First-principles data

1. TiMo3C2N2 in P3m1: HSE06 hybrid DFT density of states within about 0.4 eV of the Fermi energy 0.248 states/eV per atom, spin polarization P close to the Fermi level -9.29 %, maximum local spin moment 0.521 μ_B